Calculated properties

vacuum-separated Hf0.5Zr0.5O2 (101) slab containing 6 cation planes and constructed from the tetragonal structure (space group P42/nmc), indexed on a 3.6 × 3.6 × 5.2 Å cell, Hf and Zr in alternate planes, with 2 H2O taken up on each face, doped with 1 Sr for Hf and 1 O vacancy per 45 Å² cell, dopants in the middle layers | r2SCAN+rVV10 (remark: not checked against measurements) | average effective coordination number (ECN) of strontium atoms 7.9 | average Sr bond length 2.487 Å | average Bader effective charge of Sr 1.60 e | minimum Sr–oxygen vacancy separation 4.05 Å | bond-vector change averaged over bonds far from the dopants 0.15 Å